Computed values

With GW (G0W0@r²SCAN), we obtain for Al4PAs3 [Pmm2] (-1.5% uniaxial strain along [001]) a calculated smallest direct gap of 2.134 eV. Calculations on Cu2AlBSe4 [I-4] with GGA-PBEsol yield a calculated smallest direct gap of 1.379 eV.